Computed values

When WMnAl (#107) is calculated with DFT-r2SCAN, the lowest optical-branch frequency at the BZ center (negative for an imaginary mode) is 221.5 cm-1.
We ran DFT-r2SCAN on Ag₃Ga (#221) (+1.6% biaxial strain in the (111) plane) and found that its lowest optical-branch frequency at the BZ center (negative for an imaginary mode) is 75.69 cm-1.
We ran BEEF-vdW on FeIr₂Mg₃ (#123) (remark: not the ground state) and found that its lowest optical-branch frequency at the BZ center (negative for an imaginary mode) is 78.00 cm-1.
When hexagonal MoP (+2.4% shear strain between [11-20] and [0001]) is calculated with PET-OMAD-S (machine-learned potential), the lowest optical-branch frequency at the BZ center (negative for an imaginary mode) is 378.8 cm-1.